{"compound": "Cu2Sr3As4", "space_group": "C2/m", "method": "r2SCAN meta-GGA", "nearest neighbours (Cu–As) [Å]": 2.36, "nearest neighbours (Sr–As) [Å]": 3.14}
{"compound": "NiZr2N", "space_group": "Cmcm", "method": "r2SCAN meta-GGA", "nearest neighbours (Zr–N) [Å]": 2.21, "nearest neighbours (Ni–Ni) [Å]": 2.40}
{"compound": "RbTl3Br4", "space_group": "Cmmm", "method": "r²SCAN+rVV10", "nearest neighbours (Tl–Br) [Å]": 3.30, "nearest neighbours (Rb–Br) [Å]": 3.35}
{"compound": "Mg4GeSi", "space_group": "P4/mmm", "method": "r2SCAN meta-GGA", "nearest neighbours (Mg–Ge) [Å]": 2.75, "nearest neighbours (Mg–Si) [Å]": 2.75}
{"compound": "Sn2AgCa", "space_group": "P4/mmm", "method": "r2SCAN meta-GGA", "nearest neighbours (Ag–Sn) [Å]": 3.23, "nearest neighbours (Ca–Sn) [Å]": 3.23}
{"compound": "NiMn5O10B2", "space_group": "Pmc21", "method": "r²SCAN+U", "nearest neighbours (B–O) [Å]": 1.37, "nearest neighbours (Mn–O) [Å]": 1.94, "nearest neighbours (Ni–O) [Å]": 1.99}
{"compound": "VMo8", "space_group": "I4/mmm", "method": "r2SCAN meta-GGA", "nearest neighbours (V–Mo) [Å]": 2.70, "nearest neighbours (Mo–Mo) [Å]": 2.71}
{"compound": "Zr2CoPd", "space_group": "Amm2", "method": "r2SCAN meta-GGA", "nearest neighbours (Zr–Co) [Å]": 2.65, "nearest neighbours (Zr–Pd) [Å]": 2.77}
{"compound": "Zn3Mg4Sb2O12", "space_group": "C2/c", "method": "r2SCAN meta-GGA", "nearest neighbours (Zn–O) [Å]": 1.89, "nearest neighbours (Sb–O) [Å]": 1.96, "nearest neighbours (Mg–O) [Å]": 1.98}
{"compound": "Ga2Zn5La5", "space_group": "C2/m", "method": "r2SCAN meta-GGA", "nearest neighbours (Zn–Ga) [Å]": 2.56, "nearest neighbours (Zn–Zn) [Å]": 2.67, "nearest neighbours (La–Ga) [Å]": 3.13, "nearest neighbours (La–Zn) [Å]": 3.13}
{"compound": "RuCoMgSi", "space_group": "F-43m", "method": "r2SCAN meta-GGA", "nearest neighbours (Co–Si) [Å]": 2.52, "nearest neighbours (Mg–Co) [Å]": 2.52, "nearest neighbours (Mg–Ru) [Å]": 2.52}
{"compound": "Na2Cr2SbS6", "space_group": "C2/m", "method": "r2SCAN meta-GGA", "nearest neighbours (Cr–S) [Å]": 2.41, "nearest neighbours (Sb–S) [Å]": 2.60, "nearest neighbours (Na–S) [Å]": 2.83}